amorphous indium gallium zinc oxide with an atomic ratio of In:Ga:Zn = 5:1:3, O atom (bonded to 1 In, 1 Ga and 2 Zn at 1.86 to 2.37 Å), no defects, quench #6 / r²SCAN with semicore states (remark: such values missed their lab check; a learned potential made the glass) / ¹⁷O quadrupolar coupling constant C_Q -3.66 MHz
a-In-Ga-O (cation ratio In:Ga = 2:1), O atom (bonded to 1 In and 2 Ga; 2.92 Å from the defect) at interstitial H (charge -1; as H on metal; nearest metals In at 1.8 Å, Ga at 2.5 Å, Ga at 2.8 Å, Ga at 2.9 Å and Ga at 3.0 Å) / HSE06 on r²SCAN geometries (remark: such values missed their lab check; a learned potential made the glass; usually not the lowest form at this charge; includes a lasting rearrangement of the glass) / ¹⁷O quadrupolar coupling constant C_Q 4.80 MHz
amorphous indium gallium zinc oxide with an atomic ratio of In:Ga:Zn = 1:2:1, O atom (bonded to 1 In and 2 Ga at 1.84 to 2.18 Å), no defects, quench #5 / LAK on r²SCAN geometries (remark: such values missed their lab check; a learned potential made the glass) / ¹⁷O quadrupolar coupling constant C_Q 5.25 MHz
a-In-Zn-O (cation ratio In:Zn = 5:1), O atom (bonded to 3 In; to 4 In without the defect; 1.88 Å from the defect) at interstitial H (charge +1; as a hydroxyl; nearest metals In at 2.6 Å, In at 2.6 Å, In at 2.6 Å, In at 2.8 Å and In at 3.4 Å) / r2SCAN meta-GGA (remark: such values missed their lab check; a learned potential made the glass) / ¹⁷O quadrupolar coupling constant C_Q 3.43 MHz / EFG asymmetry parameter η 0.81
amorphous indium gallium zinc oxide with an atomic ratio of In:Ga:Zn = 1:4:1, O atom (bonded to 3 Ga; to 3 Ga and 1 Zn without the defect; 2.86 Å from the defect) at interstitial H (charge -1; as a hydroxyl; nearest metals Ga at 2.4 Å, Zn at 2.5 Å, Ga at 2.8 Å, In at 2.8 Å and Zn at 3.0 Å) / r2SCAN meta-GGA (remark: such values missed their lab check; a learned potential made the glass; metals trap two of the electrons, and in HSE06 such forms are almost never as stable as charge +1) / ¹⁷O quadrupolar coupling constant C_Q 5.27 MHz / EFG asymmetry parameter η 0.26
amorphous In-Zn oxide (In:Zn = 2:1), O atom (bonded to 3 In; to 2 In and 2 Zn without the defect; 3.66 Å from the defect) at interstitial H (charge -1; as a hydroxyl; nearest metals Zn at 2.4 Å, Zn at 2.5 Å, In at 2.7 Å, In at 2.8 Å and In at 3.0 Å) / LAK on r²SCAN geometries (remark: such values missed their lab check; a learned potential made the glass; metals trap two of the electrons, and in HSE06 such forms are almost never as stable as charge +1; includes a lasting rearrangement of the glass) / ¹⁷O quadrupolar coupling constant C_Q 3.54 MHz
amorphous indium gallium zinc oxide with an atomic ratio of In:Ga:Zn = 3:2:1, O atom (bonded to 3 In at 2.03 to 2.11 Å), no defects, quench #8 / r²SCAN with semicore states (remark: such values missed their lab check; a learned potential made the glass) / ¹⁷O quadrupolar coupling constant C_Q 6.17 MHz
a-Ga-Zn-O (cation ratio Ga:Zn = 1:2), O atom (bonded to 4 Zn; 3.68 Å from the defect) at an O vacancy (charge +2; the missing O was bonded to 1 Ga and 3 Zn; nearest metals Zn at 2.1 Å, Ga at 2.3 Å, Zn at 2.5 Å, Zn at 2.7 Å and Zn at 2.9 Å) / HSE06 on r²SCAN geometries (remark: such values missed their lab check; a learned potential made the glass; includes a lasting rearrangement of the glass) / ¹⁷O quadrupolar coupling constant C_Q 2.66 MHz
a-In-Ga-O (cation ratio In:Ga = 1:5), O atom (bonded to 3 Ga at 1.87 to 1.90 Å), no defects, quench #7 / r²SCAN with semicore states (remark: such values missed their lab check; a learned potential made the glass) / ¹⁷O quadrupolar coupling constant C_Q 6.61 MHz
a-In-Zn-O (cation ratio In:Zn = 1:1), O atom (bonded to 2 In and 3 Zn; 3.18 Å from the defect) at an O vacancy with one H 2.2 Å away (charge -1; as H on metal; the missing O was bonded to 2 In and 1 Zn; the metals nearest to the vacant site are In at 1.6 Å, In at 1.8 Å, Zn at 2.3 Å, In at 3.2 Å and In at 3.3 Å) / LAK on r²SCAN geometries (remark: such values missed their lab check; a learned potential made the glass; the structure isn't a minimum in HSE06; it may ionize in a larger cell; metals trap two of the electrons, and in HSE06 such forms are almost never as stable as charge +1) / ¹⁷O quadrupolar coupling constant C_Q -1.87 MHz
a-Ga-Zn-O (cation ratio Ga:Zn = 5:1), O atom (bonded to 3 Ga at 1.86 to 1.97 Å), no defects, quench #3 / r²SCAN with semicore states (remark: such values missed their lab check; a learned potential made the glass) / ¹⁷O quadrupolar coupling constant C_Q 5.24 MHz
a-Ga2O3, O atom (bonded to 3 Ga; 3.62 Å from the defect) at an O vacancy with one H 2.4 Å away (charge -1; as H on metal; the missing O was bonded to 4 Ga; the metals nearest to the vacant site are Ga at 1.2 Å, Ga at 1.5 Å, Ga at 3.2 Å, Ga at 3.4 Å and Ga at 3.4 Å) / r2SCAN meta-GGA (remark: such values missed their lab check; a learned potential made the glass; metals trap two of the electrons) / ¹⁷O quadrupolar coupling constant C_Q 4.33 MHz / EFG asymmetry parameter η 0.43